DFT results

* interstitial C at the asymmetric 86° grain boundary (8 -9 1 5)/(4 -3 -1 -15) in hcp Ru, site ranked 71 of 84 from the most stable by a learned potential, 0.97 solute atoms per nm²: r²SCAN minimum C-Ru distance 1.87 angstrom, C solute Bader net charge -0.79 e, volume of the Voronoi polyhedron around the C solute 10.0 Å^3
* SiO2 on Si0.75Ge0.25(001) strained to Si, Si dangling bond (backed by two Si and one Ge, a model of the Pb1 centre) near the interface, 1.0 Å into the Si0.75Ge0.25 from interface 1, total charge +1, reaction: Si-H + H on an anion → bare Si + H2: HSE06 (remark: one path at one site in one model; the H2 is bound to the site; this method missed its lab check) ETS − EFS 0.12 eV
* dissociative ionization of gas-phase AsO₂Br by electron impact to give AsO₂⁺ + Br + 2e⁻: r2SCAN-D4//ωB97X-D3(BJ) (remark: not checked against measurements) thermodynamic threshold energy at 0 K 12.96 eV
* Sc–La pair (neutral atoms, isolated), lowest-lying state found, measured from the free-atom dissociation limit: scalar-relativistic ωB97M-V (remark: not checked against measurements) potential energy of interaction with the atoms 1.3 Å apart 50.54 eV, potential energy of interaction with the atoms 1.4 Å apart 33.88 eV, potential energy of interaction with the atoms 1.5 Å apart 22.66 eV, potential energy of interaction with the atoms 1.6 Å apart 14.95 eV, potential energy of interaction with the atoms 1.8 Å apart 5.515 eV, potential energy of interaction with the atoms 2 Å apart 1.101 eV